According to r²SCAN+rVV10, a wurtzite-phase Al0.86B0.14N(0001) layer between two rhodium (111) contacts held at the same potential (8 cation layers thick, ordered alloy with zigzag minority-cation chains, fcc Rh strained to match the film, abrupt interfaces, single domain, layers numbered from the interface the polarization points away from) (remark: not checked against measurements) has a mean Bader charge per cation in cation plane 7 of 2.36 e and a mean Bader charge per cation in cation plane 8 of 2.28 e.
At the r²SCAN+rVV10 level, a shorted capacitor of wurtzite Al0.67Sc0.33N (0001) on Mo(110) and under W(110) (8 cation planes thick, ordered alloy with zigzag chains of the rarer cation, bcc Mo and bcc W strained to fit the film, abrupt single-domain model, polarized away from the top interface, planes counted from the interface that the polarization points away from) (remark: not checked against measurements) shows a mean Bader charge per cation in cation plane 7 of 2.22 e and a mean Bader charge per cation in cation plane 8 of 2.03 e.
At the r²SCAN+rVV10 level, a shorted capacitor of polar (Pca21) Hf0.5Zr0.5O2 (001) between HfN(001) electrodes (8 cation planes thick, ordered alloy, rock-salt HfN strained to fit the film, abrupt single-domain model, polarization counted from cubic fluorite, planes counted from the interface that the polarization points away from) (remark: not checked against measurements; the film became distorted at an interface) shows a mean Bader charge per cation in cation plane 7 of 2.66 e and a mean Bader charge per cation in cation plane 8 of 2.39 e.
According to r²SCAN+rVV10, a shorted capacitor of wurtzite Al0.67Sc0.33N (0001) between W(110) electrodes (8 cation planes thick, ordered alloy with zigzag chains of the rarer cation, bcc W strained to fit the film, abrupt single-domain model, polarized from bottom to top, with one N moved from the film's outermost layer into the electrode at the bottom interface, one per 83 Å², neutral cell, planes counted from the interface that the polarization points away from) (remark: not checked against measurements) has a mean Bader charge per cation in cation plane 7 of 2.22 e and a mean Bader charge per cation in cation plane 8 of 2.08 e.
According to r²SCAN+rVV10, (0001)-oriented wurtzite-type Al0.86B0.14N between Mo-terminated MoN(0001) electrodes at zero bias (8 cation planes thick, ordered alloy with zigzag chains of the rarer cation, NiAs-type MoN strained to fit the film, single domain, planes counted from the interface that the polarization points away from) (remark: not checked against measurements; the electrode is strained by up to 6.4%; an interface reacted) has a mean Bader charge per cation in cation plane 7 of 2.36 e and a mean Bader charge per cation in cation plane 8 of 1.95 e.
According to r²SCAN+rVV10, a shorted capacitor of wurtzite AlN (0001) between Ru(0001) electrodes (8 cation planes thick, hcp Ru strained to fit the film, abrupt single-domain model, with 1 N added for each outermost cation at its top interface, polarized away from the top interface, planes counted from the interface that the polarization points away from) (remark: not checked against measurements) has a mean Bader charge per cation in cation plane 7 of 2.40 e and a mean Bader charge per cation in cation plane 8 of 2.28 e.
According to r²SCAN+rVV10, a wurtzite-phase Al0.67Sc0.33N(0001) layer between two molybdenum (110) contacts held at the same potential (8 cation planes thick, ordered alloy with zigzag chains of the rarer cation, bcc Mo strained to fit the film, abrupt single-domain model, with 1 N removed and 1 O added for each outermost cation at its top interface, polarized away from the top interface, planes counted from the interface that the polarization points away from) (remark: not checked against measurements) has a mean Bader charge per cation in cation plane 7 of 2.22 e and a mean Bader charge per cation in cation plane 8 of 2.04 e.
According to r²SCAN+rVV10, the short-circuited NiSi2(001)/wz-AlN(0001)/NiSi2(001) heterostructure with each electrode terminated by its Ni plane (8 cation planes thick, fluorite-type NiSi2 strained to fit the film, abrupt single-domain model, polarized from bottom to top, with one N vacancy in the outermost layer at the bottom interface, one per 75 Å², neutral cell, planes counted from the interface that the polarization points away from) (remark: not checked against measurements; an electrode reconstructed) has a mean Bader charge per cation in cation plane 7 of 2.39 e and a mean Bader charge per cation in cation plane 8 of 2.29 e.
According to r²SCAN+rVV10, a shorted FeCAP made of (001)-oriented Pca21 Hf0.5Zr0.5O2 and (111)-oriented, titanium-terminated TiN electrodes (8 cation planes thick, ordered alloy, rock-salt TiN strained to fit the film, single domain, polarization counted from cubic fluorite, with Si in place of all the outermost cations at its top interface, polarized toward the top interface, planes counted from the interface that the polarization points away from) (remark: not checked against measurements; an interface reacted) has a mean Bader charge per cation in cation plane 7 of 2.65 e and a mean Bader charge per cation in cation plane 8 of 1.65 e.
According to r²SCAN+rVV10, (001)-oriented tetragonal P4mm PbTiO3 sandwiched between SrO-terminated SrRuO3(001) (bottom) and Pd(001) (top), with the electrodes shorted (N = 17 cation planes, TiO2 termination, cubic-perovskite SrRuO3 and fcc Pd strained into registry with the film, abrupt monodomain model, down-polarized, counting from the top interface) (remark: not checked against measurements) has a mean Bader charge per cation in cation plane 7 of 2.31 e, a mean Bader charge per cation in cation plane 8 of 1.43 e, a mean Bader charge per cation in cation plane 9 of 2.31 e, a mean Bader charge per cation in cation plane 10 of 1.43 e, a mean Bader charge per cation in cation plane 11 of 2.31 e and a mean Bader charge per cation in cation plane 12 of 1.43 e.
According to r²SCAN+rVV10, a shorted capacitor of wurtzite Al0.67Sc0.33N (0001) between Ta-ended TaN(111) electrodes (8 cation planes thick, ordered alloy with zigzag chains of the rarer cation, rock-salt TaN strained to fit the film, abrupt single-domain model, polarized from bottom to top, with one N vacancy in the outermost layer at the bottom interface, one per 55 Å², neutral cell, planes counted from the interface that the polarization points away from) (remark: not checked against measurements; the electrode is strained by up to 5.4%; an electrode reconstructed) has a mean Bader charge per cation in cation plane 7 of 2.22 e and a mean Bader charge per cation in cation plane 8 of 1.69 e.